TlSe-type InGaSe2 (I4/mcm); r²SCAN+rVV10; mass fraction released as Se in the first step: 23.1 %
KCuSe (P63/mmc); DFT (r2SCAN); mass fraction released as Se in the first step: 14.5 %